First-principles data

Q: What does r2SCAN meta-GGA give for Y4PtGa12 [Im-3m, no. 229]?
A: The elastic constant (C11) is 168 GPa, the elastic constant (C12) is 48.7 GPa and the elastic constant (C44) is 63.2 GPa.

Task: estimate the r2SCAN meta-GGA result for CdAl4O7 [C2/c, no. 15].
Answer: elastic constant (C44) 62.1 GPa, elastic constant (C55) 50.4 GPa, elastic constant (C66) 34.7 GPa, elastic constant (C15) 13.0 GPa, elastic constant (C25) 5.3 GPa and elastic constant (C35) -26.4 GPa

Q: What does r2SCAN meta-GGA give for TaNb5W2 [I4/mmm, no. 139]?
A: The elastic constant (C11) is 258 GPa, the elastic constant (C12) is 206 GPa, the elastic constant (C13) is 157 GPa, the elastic constant (C33) is 295 GPa, the elastic constant (C44) is 31.6 GPa and the elastic constant (C66) is 60.6 GPa.

Q: What does r²SCAN+U give for ZnAlMoO4 [Cmcm, no. 63]?
A: The elastic constant (C44) is 62.2 GPa, the elastic constant (C55) is 39.5 GPa and the elastic constant (C66) is 49.7 GPa.

Q: What does r²SCAN+rVV10 give for C20H16Br2 [P-1, no. 2]?
A: The elastic constant (C24) is -1.7 GPa, the elastic constant (C25) is -0.1 GPa, the elastic constant (C26) is 2.8 GPa, the elastic constant (C34) is -1.3 GPa, the elastic constant (C35) is 3.4 GPa and the elastic constant (C36) is 1.0 GPa.

Q: What does r2SCAN meta-GGA give for MgTiNiIr [F-43m, no. 216]?
A: The elastic constant (C11) is 179 GPa, the elastic constant (C12) is 162 GPa and the elastic constant (C44) is 93.7 GPa.

Task: estimate the r2SCAN meta-GGA result for SrPdAsO6 [P312, no. 149].
Answer: elastic constant (C11) 228 GPa, elastic constant (C12) 118 GPa, elastic constant (C13) 64.2 GPa, elastic constant (C33) 130 GPa, elastic constant (C44) 43.7 GPa and elastic constant (C15) -20.0 GPa

Task: estimate the r2SCAN meta-GGA result for Ba3Sr2CaO6 [C2/m, no. 12].
Answer: elastic constant (C46) 3.7 GPa